Calculated properties

Crystal & Symmetry & Case & Theory & Remark & Isotropic ⁸⁷Sr hyperfine coupling a [MHz] & Axial ⁸⁷Sr hyperfine coupling b (A∥ = a + 2b) [MHz] \\
\hline
tetragonal SrTiO3 & I4/mcm & vacancy of O next to a vacancy of Ti, charge -1, spin 1/2, on the O site with 4 Sr and 2 Ti at a mean 2.49 Å, about C1 symmetry, nucleus: Sr with 12 O at 2.64 to 3.02 Å, 3.02 Å from the atom with the most spin & DD-PBE0 on HSE06 geometries & this charge is never the stable one; some of the distortion may be the host's own; the isotropic part lacks core polarization & 0.61 & -0.23 \\